1. In₂NAs [P3m1, trigonal], -1.5% biaxial strain parallel to (101̄0): PBE density of states within about 0.2 eV of the Fermi level 0.179 states/eV per atom
2. Pt₃PdGe₂Si₂ [Pm, monoclinic], 8 GPa: LDA density of states within about 0.2 eV of the Fermi level 0.232 states/eV per atom
3. CrNiTe₂ [P3̄m1, trigonal]: r2SCAN (remark: doubtful) density of states within about 0.2 eV of the Fermi level 0.438 states/eV per atom, mean Fermi velocity 4.200 10⁵ m/s, spin polarisation near the Fermi level 43.35 %, largest spin moment on one atom 3.014 μB
4. NiAgAl₂ [R3m, rhombohedral], +3% (0001) biaxial strain, out-of-plane dimension fixed: PBEsol density of states within about 0.2 eV of the Fermi level 0.519 states/eV per atom, mean Fermi velocity 5.179 10⁵ m/s, mean in-plane stress, positive in tension 6.452 GPa
5. Ba₂PbSnO₆ [P4/mmm, tetragonal], -1% biaxial strain parallel to (001): PBE (remark: doubtful) density of states within about 0.2 eV of the Fermi level 0.044 states/eV per atom
6. rock salt HfN [Fm3̄m, cubic]: revPBE density of states within about 0.2 eV of the Fermi level 0.315 states/eV per atom, mean Fermi velocity 10.59 10⁵ m/s
7. D023 TiAl3 [I4/mmm]: PBE density of states within about 0.2 eV of the Fermi level 0.345 states/eV per atom
8. NiHg₄ [Im3̄m, cubic]: AM05 (remark: doubtful) density of states within about 0.2 eV of the Fermi level 0.241 states/eV per atom
9. FeCoPtNi [Pmm2], -1.6% uniaxial strain along [010]: vdW-DF-C09 density of states within about 0.2 eV of the Fermi level 1.042 states/eV per atom, mean Fermi velocity 2.757 10⁵ m/s, spin polarisation near the Fermi level -58.76 %, largest spin moment on one atom 2.714 μB
10. HfPd₂Te₄Se₂ [P3m1, trigonal]: LDA density of states within about 0.2 eV of the Fermi level 0.484 states/eV per atom
11. La₂RuAlO₆ [I4/m, tetragonal], -0.75% biaxial strain parallel to (001): PBEsol density of states within about 0.2 eV of the Fermi level 0.432 states/eV per atom, spin polarisation near the Fermi level -83.13 %, largest spin moment on one atom 0.701 μB, energy relative to the unstrained cell 1.452 meV/atom, mean in-plane stress, positive in tension -2.612 GPa
12. NbPF [Cmmm, orthorhombic], -1.2% [010] uniaxial strain: vdW-DF density of states within about 0.2 eV of the Fermi level 0.449 states/eV per atom
13. Pb₂Hg₂SeSTe₂ [Pmm2, orthorhombic], constrained to the Cd₂Hg₂SeSTe₂ lattice: PBE+D3(BJ) density of states within about 0.2 eV of the Fermi level 0.127 states/eV per atom
14. VS2, sheet, on the lattice of TaS2: PBEsol density of states within about 0.2 eV of the Fermi level 0.500 states/eV per atom, spin polarisation near the Fermi level 20.48 %, largest spin moment on one atom 0.869 μB
15. La2Ag4TlCd [P4/mmm], +1.8% shear strain between [001] and [110]: vdW-DF-cx density of states within about 0.2 eV of the Fermi level 0.691 states/eV per atom
16. Pb4C3Ge [Amm2], -2% uniaxial strain along [001]: PBEsol density of states within about 0.2 eV of the Fermi level 0.198 states/eV per atom, energy relative to the unstrained cell 1.865 meV/atom, uniaxial stress, positive in tension -1.306 GPa
17. ZrCrN2 [P4/mmm], +0.75% biaxial strain in the (001) plane: PBE density of states within about 0.2 eV of the Fermi level 0.384 states/eV per atom, mean Fermi velocity 5.351 10⁵ m/s, spin polarisation near the Fermi level 29.13 %, largest spin moment on one atom 2.819 μB, energy relative to the unstrained cell 1.921 meV/atom, mean in-plane stress, positive in tension 3.725 GPa
18. NbReB [Fmmm, orthorhombic], +3% [001] uniaxial strain: PBEsol density of states within about 0.2 eV of the Fermi level 0.666 states/eV per atom, energy relative to the unstrained cell 13.55 meV/atom, uniaxial stress, positive in tension 11.97 GPa
19. Nb₄AlCN₄ [R3m, rhombohedral], 7.5 GPa: PBE density of states within about 0.2 eV of the Fermi level 0.272 states/eV per atom
20. Ti₅CN₄ [C2/m, monoclinic]: PBEsol density of states within about 0.2 eV of the Fermi level 0.349 states/eV per atom
21. rock salt HgTe [Fm3̄m, cubic]: r2SCAN density of states within about 0.2 eV of the Fermi level 0.583 states/eV per atom, mean Fermi velocity 7.730 10⁵ m/s
22. SnZrS₂Te₂, isolated sheet, +0.75% equibiaxial in-plane strain: r2SCAN density of states within about 0.2 eV of the Fermi level 0.271 states/eV per atom
23. AgBSi [P6₃/mmc, hexagonal], 7.5 GPa: optB86b-vdW density of states within about 0.2 eV of the Fermi level 0.146 states/eV per atom
24. Ti₂InC MAX phase, uniaxial ε_[112̄0] = +2.25%, ε⊥ = 0: PBEsol density of states within about 0.2 eV of the Fermi level 0.315 states/eV per atom, energy relative to the unstrained cell 6.541 meV/atom, uniaxial stress, positive in tension 6.362 GPa